Computed values

Nb2PtNi [I4/mmm] was studied in PBEsol+DMFT, where its largest persistent d-electron local moment in the paramagnet equals 0.115 Bohr magnetons, its maximum instantaneous local moment of a d shell equals 1.732 Bohr magnetons and its quasiparticle mass enhancement equals 1.193.
Within SevenNet-l3i5 (machine-learned potential), LaPt2Ag3 [P6/mmm] is found to have an average volume per atom of 20.6 Å³/atom.
Hf2NSe [P63/mmc] was studied in SevenNet-0 (machine-learned potential), where its average volume per atom equals 15.6 Å³/atom.
Ag2SiS3 [Cmc21] was studied in PBEsol+U, where its harmonic average of the effective mass of holes over crystal directions equals 0.750 m₀.
Within r²SCAN, Mg4STe3 [P3m1] is found to have a crystal density of 3.453 g/cm^3, a mean nearest-neighbour distance of 2.658 angstrom, a lattice parameter a of 4.439 angstrom, a lattice constant c of 14.44 angstrom and a ⟨d⟩ from the Mg site to its 4 NNs of 2.719 angstrom.
Within r²SCAN, PdCd2Ga [Fmmm] is found to have a computed band gap Eg of 0.00 eV.
Within WC, Ca2MgPAs [Cmc21] (biaxial ε∥ = +2.4%, (010) plane) is found to have a computed direct gap Eg,dir of 1.446 eV.
Within HSE, Na2HgSiS3Te [Cm] is found to have a computed direct gap Eg,dir of 2.066 eV.
Within r²SCAN, Ti2B [R-3m] is found to have an average volume per atom of 14.3 Å³/atom.
Within GGA-PBEsol, NbWSe4 [P2/m] (remark: doubtful: it includes the strain energy of another functional's geometry) is found to have a ΔHf of -0.54 eV per atom.
HfPt2Cu [I4/mmm] was studied in SevenNet-0 (machine-learned potential), where its bulk elastic modulus equals 216 GPa.
KRbLi2ZrTe4 [P2] was studied in HSE, where its computed band gap Eg equals 2.30 eV.
Within r²SCAN, SnGe6Si [I-4] (+1% biaxial strain in the (001) plane) is found to have a computed direct gap Eg,dir of 0.288 eV.
Ba2SrNa [Cmm2] (on the lattice of Ba2SrCa) was studied in GGA-PBEsol, where its computed band gap Eg equals 0.00 eV.
Within r2SCAN+rVV10, InB4PAs4 [I-4] is found to have an electron band mass of 0.34 m₀.
Within GGA-PBEsol, Ir5Pt [P4/mmm] is found to have an average volume per atom of 14.2 Å³/atom.
YSc2In2N5 [Cm] was studied in r2SCAN+D3(BJ), where its mean high-frequency relative permittivity equals 8.380 and its static refractive index n(0) averaged over directions equals 2.895.
Within PBEsol+SOC, LaAg2Al2 [I4/mmm] is found to have an average volume per atom of 20.9 Å³/atom.
Ca2RhCuGa [Imm2] (pressure: 1 GPa) was studied in HISS, where its computed band gap Eg equals 0.00 eV.
Within MS-B86bl, Mg2Zn3STe4 [R3m] is found to have a harmonic average of the effective mass of holes over crystal directions of 0.292 m₀.
Sr2Zn3Al [P-6m2] was studied in MACE-MPA-0 (machine-learned potential) (remark: without LO-TO splitting), where its ω_max(Γ) equals 213 cm^-1.
Within DD-r2SCANH, CdHgZn2S4 [I-42m] is found to have a computed direct gap Eg,dir of 2.379 eV.
Within vdW-DF3-opt1, V6RhGa [Pm-3] is found to have an average volume per atom of 13.2 Å³/atom.
Within PET-MAD-S 1.6+D3(BJ) (machine-learned potential), MgZnSi2Sb3P [P1] (remark: without LO-TO splitting) is found to have an ω_max(Γ) of 434 cm^-1.
Within r2SCAN+D3(BJ)-ATM, Sc2PdAg [Immm] is found to have an average volume per atom of 18.6 Å³/atom.
Within MACE-MPA-0 (machine-learned potential), CsKLi2Te2 [P4mm] (remark: without LO-TO splitting) is found to have an ω_max(Γ) of 297 cm^-1.
LiLaScCd [F-43m] was studied in PET-OMat-S (machine-learned potential), where its lowest zone-center optical phonon frequency (negative if imaginary) equals 97.18 cm^-1.
Within HSE, V4NbC4 [I4/m] is found to have a DOS near EF (about ±0.2 eV) of 0.471 states/eV per atom.
Within HSE, WNi2Al [P63/mmc] is found to have a DOS near EF (about ±0.2 eV) of 0.412 states/eV per atom.
VMoSi2 [Pmm2] was studied in LDA, where its average volume per atom equals 13.5 Å³/atom.
Within GGA-PBEsol, Zr2N2O [I4/mmm] is found to have a bulk elastic modulus of 156 GPa.
Within r²SCAN, Pd5Au2Cu [I4/mmm] (remark: doubtful) is found to have a DOS near EF (about ±0.2 eV) of 0.783 states/eV per atom.